DFT results

With PET-OMAD-S (machine-learned potential), we obtain for hexagonal AlC4SiTi6 [P-6m2] a volume of 12.1 Å³ per atom.
With LDA, we obtain for Mo2Se3Te [P-3m1] (remark: doubtful: it includes the strain energy of another functional's geometry) an energy relative to the P3m1 order with 6% unlike pairs of 1.785 meV/atom.